Computed values

LAK on r²SCAN geometries gives an O atom (bonded to 1 Ga and 3 Zn at 1.85 to 2.05 Å) in amorphous In-Ga-Zn oxide (In:Ga:Zn = 1:1:4) (defect-free, quenched sample 1) (remark: such values missed their lab check; a learned potential made the glass) an electric quadrupole coupling constant C_Q of the O-17 nucleus of -2.27 MHz.
DFT-r2SCAN gives an O atom (bonded to 2 In and 1 Zn; 3.46 Å from the defect) at interstitial H (charge -1; as a hydroxyl; nearest metals Zn at 2.5 Å, Ga at 2.8 Å, In at 2.8 Å, In at 3.0 Å and In at 3.0 Å) in non-crystalline In–Ga–Zn oxide with [In]:[Ga]:[Zn] = 2:1:1 (remark: such values missed their lab check; a learned potential made the glass; it may ionize in a larger cell; metals trap two of the electrons, and in HSE06 such forms are almost never as stable as charge +1; the sign means little, as η is near 1) an electric quadrupole coupling constant C_Q of the O-17 nucleus of -4.75 MHz and a quadrupole asymmetry parameter η of 0.98.
HSE06 on r²SCAN geometries predicts that an O atom (bonded to 1 In and 2 Ga; to 2 In and 2 Ga without the defect; 1.86 Å from the defect) at interstitial H (charge +1; as a hydroxyl; nearest metals Zn at 2.4 Å, Ga at 2.5 Å, In at 2.6 Å, In at 2.9 Å and Ga at 3.0 Å) in non-crystalline In–Ga–Zn oxide with [In]:[Ga]:[Zn] = 3:2:1 (remark: such values missed their lab check; a learned potential made the glass) has an electric quadrupole coupling constant C_Q of the O-17 nucleus of 2.40 MHz.
HSE06 on r²SCAN geometries predicts that an O atom (bonded to 3 In; 3.78 Å from the defect) at interstitial H (charge +1; as a hydroxyl; nearest metals In at 2.6 Å, In at 2.8 Å, In at 2.9 Å, In at 3.2 Å and In at 3.3 Å) in amorphous In2O3 (remark: such values missed their lab check; a learned potential made the glass) has an electric quadrupole coupling constant C_Q of the O-17 nucleus of 5.49 MHz.
DFT-r2SCAN gives an O atom (neighbours Zn at 1.84 Å (which has 4 O), In at 2.07 Å (5 O), In at 2.12 Å (5 O); 3.06 Å from the defect) at an O vacancy holding one H (charge +1; as H on metal; the missing O was bonded to 3 In and 1 Zn; nearest metals In at 1.9 Å, In at 2.5 Å, In at 2.5 Å, Zn at 2.6 Å and In at 3.3 Å) in non-crystalline In–Ga–Zn oxide with [In]:[Ga]:[Zn] = 5:1:3 (remark: such values missed their lab check; a learned potential made the glass; includes a lasting rearrangement of the glass) an electric quadrupole coupling constant C_Q of the O-17 nucleus of 5.13 MHz and a quadrupole asymmetry parameter η of 0.28.
DFT-r2SCAN predicts that an O atom (bonded to 2 In and 1 Ga; to 2 In, 1 Ga and 1 Zn without the defect; 2.61 Å from the defect) at an O vacancy holding one H (charge -1; as H on metal; the missing O was bonded to 2 In, 1 Ga and 1 Zn; nearest metals Zn at 1.8 Å, In at 1.8 Å, Zn at 2.5 Å, In at 2.7 Å and In at 3.5 Å) in non-crystalline In–Ga–Zn oxide with [In]:[Ga]:[Zn] = 4:1:1 (remark: such values missed their lab check; a learned potential made the glass; it may ionize in a larger cell; metals trap two of the electrons, and in HSE06 such forms are almost never as stable as charge +1) has an electric quadrupole coupling constant C_Q of the O-17 nucleus of 4.85 MHz and a quadrupole asymmetry parameter η of 0.74.
DFT-r2SCAN predicts that an O atom (bonded to 1 In, 1 Ga and 2 Zn; 2.59 Å from the defect) at an O vacancy holding one H (charge -1; as H on metal; the missing O was bonded to 2 In, 1 Ga and 1 Zn; nearest metals Zn at 1.9 Å, Ga at 2.0 Å, In at 2.6 Å, In at 2.8 Å and Ga at 3.2 Å) in a-InGaZnO4 at a low density of 5.53 g/cm³ (remark: such values missed their lab check; a learned potential made the glass; metals trap two of the electrons, and in HSE06 such forms are almost never as stable as charge +1; the sign means little, as η is near 1) has an electric quadrupole coupling constant C_Q of the O-17 nucleus of 3.23 MHz and a quadrupole asymmetry parameter η of 0.95.
HSE06 on r²SCAN geometries gives an O atom (bonded to 1 In, 1 Ga and 1 Zn at 1.80 to 2.10 Å) in non-crystalline In–Ga–Zn oxide with [In]:[Ga]:[Zn] = 2:3:1 (defect-free, quenched sample 1) (remark: such values missed their lab check; a learned potential made the glass) an electric quadrupole coupling constant C_Q of the O-17 nucleus of 5.36 MHz.
LAK on r²SCAN geometries predicts that an O atom (bonded to 3 In; to 3 In and 1 Zn without the defect; 1.62 Å from the defect) at an O vacancy (charge +2; the missing O was bonded to 3 In; nearest metals In at 2.3 Å, In at 2.3 Å, In at 2.5 Å, In at 3.1 Å and In at 3.2 Å) in non-crystalline In–Ga–Zn oxide with [In]:[Ga]:[Zn] = 10:1:1 (remark: such values missed their lab check; a learned potential made the glass; the sign means little, as η is near 1) has an electric quadrupole coupling constant C_Q of the O-17 nucleus of 3.70 MHz.
LAK on r²SCAN geometries gives an O atom (bonded to 1 In and 3 Zn at 1.92 to 2.21 Å) in amorphous In-Zn oxide (In:Zn = 1:1) (defect-free, quenched sample 4) (remark: such values missed their lab check; a learned potential made the glass) an electric quadrupole coupling constant C_Q of the O-17 nucleus of 2.62 MHz.
HSE06 on r²SCAN geometries predicts that an O atom (bonded to 1 In and 3 Zn at 1.93 to 2.19 Å) in non-crystalline In–Ga–Zn oxide with [In]:[Ga]:[Zn] = 1:3:6 (defect-free, quenched sample 4) (remark: such values missed their lab check; a learned potential made the glass) has an electric quadrupole coupling constant C_Q of the O-17 nucleus of -1.92 MHz.
DFT-r2SCAN gives an O atom (bonded to 1 Ga and 2 Zn; 3.42 Å from the defect) at an O vacancy (charge 0; the missing O was bonded to 1 Ga and 3 Zn; nearest metals Ga at 1.6 Å, Zn at 1.8 Å, Zn at 2.5 Å, Zn at 2.7 Å and Ga at 3.6 Å) in amorphous gallium zinc oxide with an atomic Ga:Zn ratio of 1:1 (remark: such values missed their lab check; a learned potential made the glass; the sign means little, as η is near 1) an electric quadrupole coupling constant C_Q of the O-17 nucleus of -3.50 MHz and a quadrupole asymmetry parameter η of 0.94.
LAK on r²SCAN geometries gives an O atom (bonded to 4 Ga; 2.54 Å from the defect) at interstitial H (charge +1; as a hydroxyl; nearest metals Ga at 2.4 Å, Ga at 2.5 Å, In at 2.5 Å, Ga at 2.8 Å and Ga at 2.9 Å) in amorphous indium gallium oxide with an atomic In:Ga ratio of 1:5 (remark: such values missed their lab check; a learned potential made the glass) an electric quadrupole coupling constant C_Q of the O-17 nucleus of 2.75 MHz.
LAK on r²SCAN geometries predicts that an O atom (bonded to 1 In and 2 Zn; to 1 In and 3 Zn without the defect; 2.78 Å from the defect) at interstitial H (charge -1; as H on metal; nearest metals Zn at 1.7 Å, Zn at 1.8 Å, In at 2.6 Å, In at 2.9 Å and Ga at 3.0 Å) in non-crystalline In–Ga–Zn oxide with [In]:[Ga]:[Zn] = 5:1:6 (remark: such values missed their lab check; a learned potential made the glass; usually not the lowest form at this charge; the sign means little, as η is near 1) has an electric quadrupole coupling constant C_Q of the O-17 nucleus of 4.77 MHz.
DFT-r2SCAN gives an O atom (bonded to 1 In, 2 Ga and 1 Zn; 3.23 Å from the defect) at interstitial H (charge -1; as H on metal; nearest metals In at 1.9 Å, In at 2.0 Å, In at 2.2 Å, Zn at 2.9 Å and Ga at 3.2 Å) in non-crystalline In–Ga–Zn oxide with [In]:[Ga]:[Zn] = 2:2:1 (remark: such values missed their lab check; a learned potential made the glass; usually not the lowest form at this charge) an electric quadrupole coupling constant C_Q of the O-17 nucleus of -2.82 MHz and a quadrupole asymmetry parameter η of 0.86.
DFT-r2SCAN predicts that an O atom (neighbours Ga at 1.83 Å (which has 4 O), In at 2.08 Å (5 O), In at 2.08 Å (4 O); 2.09 Å from the defect) at an O vacancy holding one H (charge +1; as H on metal; the missing O was bonded to 4 In; nearest metals In at 2.1 Å, In at 2.2 Å, In at 2.3 Å, Ga at 3.3 Å and In at 3.6 Å) in amorphous indium gallium oxide with an atomic In:Ga ratio of 1:2 (remark: such values missed their lab check; a learned potential made the glass) has an electric quadrupole coupling constant C_Q of the O-17 nucleus of 5.50 MHz and a quadrupole asymmetry parameter η of 0.40.